Calculated properties

monoclinic Ge2 Pd3 Pt1 Si2 [Pm, #6] by DFT (PBEsol) -> Pt–neighbour distance averaged over the 10 closest atoms 2.682 angstrom, Pd–neighbour distance averaged over the 10 closest atoms 2.690 angstrom